Computed values

| formula | case | theory | net Bader charge of the copper atom in the ground state [e] | final-state Bader charge of Cu, including the core-hole charge [e] |
|---|---|---|---|---|
| clean Cu(111) | surface Cu atom (bonded to 9 Cu, and to S of the adsorbate; 0.1 Å above the adsorbate-free surface's top heavy atom) beside intact adsorbed MeSH, coverage 1.14 per nm² | r²SCAN on r²SCAN+rVV10 geometries | 0.09 | 0.59 |